At the r2SCAN level, tetragonal TaNbNiPd (space group P4mm, No. 99) shows an elastic tensor component C$_{11}$ of 264 GPa, an elastic tensor component C$_{12}$ of 204 GPa, an elastic tensor component C$_{13}$ of 169 GPa, an elastic tensor component C$_{33}$ of 292 GPa, an elastic tensor component C$_{44}$ of 102 GPa and an elastic tensor component C$_{66}$ of 94.4 GPa.